DFT results

We ran HISS on fluorine substituting for oxygen in amorphous InGaZnO4 with a low density of 5.53 g/cm³ (at the oxygen site bound to gallium at 1.81 and 1.90 Å and to indium at 2.14 Å before defect formation) (remark: a learned potential made the glass; not checked against measurements; one site in one model) and found that its Fermi level, counted upwards from the conduction band minimum, at which the ion takes two electrons and parts into a neutral O vacancy and a distant ion (charge +1) is -0.05 eV.
When wurtzite GaN with Mg on 12.5% of the cation sites and Ge on 12.5% of the cation sites (stress-free, one quasi-random Ga36Mg6Ge6N48 cell, lowest unconstrained path found for polarization reversal in 48 formula units) is calculated with PBEsol (remark: not checked against measurements), the ferroelectric switching barrier is 98.0 meV per formula unit.
When an O atom (bonded to 1 In, 1 Ga and 2 Zn; to 1 In, 1 Ga and 1 Zn without the defect; 3.66 Å from the defect) at an O vacancy holding one H (charge +1; as H on metal; the missing O was bonded to 2 In and 2 Zn; nearest metals Zn at 2.0 Å, In at 2.1 Å, In at 2.1 Å, Ga at 3.7 Å and Ga at 3.7 Å) in amorphous mixed oxide of indium, gallium and zinc in the atomic proportions 5:1:6 is calculated with r2SCAN (remark: not checked against measurements; a learned potential made the glass; includes a lasting rearrangement of the glass; without the cell's charged background, about 0.2 eV higher per unit of positive charge; with the core hole its sign may differ), the O 1s binding energy shift without final-state effects, relative to the O average in the defect-free film is 0.12 eV and the O 1s binding energy shift in the initial-state approximation, relative to the same atom without the defect is 0.25 eV.
We ran r²SCAN+rVV10 on the removal of one surface atom as NH3(g) on β-Si3N4(0001) (6.0 OH/nm², 6.0 NH/nm²) after uptake of 4.0 HF/nm² (1.50 nm² surface cell) (remark: not checked against measurements; a rebuilt layer, which a real surface needn't reach; an upper bound; the starting surface has a lower form) and found that its E_removal (easiest site found, any ligands from the surface) is 0.53 eV.
When the band of the symmetric C-H stretch of CH3 bonded to N (6 modes per cell) at the reacting site after the step Hf(NMe2)4 → Hf(NMe2)3* + NMe2* on AlN(10-10) (bare) (cell area 0.9 nm²) is calculated with r²SCAN+rVV10 (remark: the product may have lower forms), the average length of the stretching bonds is 1.101 Å and the interatomic force constant along the bond axis, from the Cartesian Hessian is 27.4 eV/Å².
We ran r2SCAN on a complex of a C-on-Si antisite defect and a C-on-Si antisite defect (C_Si–C_Si) in zinc-blende SiC (ground-state structure at each charge state q) (remark: not checked against measurements) and found that its relaxation volume in charge state +1 with the Fermi level at the valence band maximum is -15.4 Å^3, its trace of the relaxation volume tensor for q = +1, E_F at the CBM is -15.9 Å^3, its minimum dE_f/dε over defect orientations for biaxial tensile strain in the (001) plane, q = +1, E_F at the VBM is 254 meV/%, its largest (most positive) strain derivative of the formation energy among defect orientations, (001) biaxial tension, charge state +1, Fermi level at the valence band maximum is 316 meV/%, its lowest slope of formation energy vs. tensile strain among defect orientations, uniaxial stress along [110], charge +1, Fermi level at the valence band maximum is 73 meV/% and its upper limit over orientations of the formation energy vs. tensile strain slope, uniaxial stress along [110], charge +1, Fermi energy at the valence band edge is 217 meV/%.
When an In atom (with a share of the trapped electrons; neighbours O at 2.11, 2.24, 2.36 and 2.37 Å; nearest metal In at 2.82 Å; 2.71 Å from the defect) at interstitial H (charge -1; as a hydroxyl; nearest metals In at 2.5 Å, In at 2.6 Å, In at 2.7 Å, In at 2.8 Å and In at 2.9 Å) in amorphous form of In2O3 is calculated with LAK on r²SCAN geometries (remark: such values missed their lab check, which had only other elements; a learned potential made the glass; it may ionize in a larger cell; metals trap two of the electrons, and in HSE06 such forms are almost never as stable as charge +1; includes a lasting rearrangement of the glass), the C_Q (e²qQ/h) of ¹¹⁵In is -299 MHz and the electric-field-gradient (EFG) asymmetry η is 0.31.
We ran r²SCAN ΔSCF on r²SCAN+rVV10 geometries on a Cl atom (in C2H6ClSi; bonded to Si, and to Zr of the surface) of reacted SiMe2Cl2 (split into C2H6ClSi (on O and Zr) and Cl (on Zr)) on ZrO2(-111) (monoclinic, clean surface) (adsorbate coverage of 0.75 per nm²) (remark: its lab check passed, but had no case like this; other products may be lower) and found that its Cl 2p3/2 binding energy (referenced to the vacuum level of the adsorbate-free surface, calibrated to one measured line) is 205.03 eV.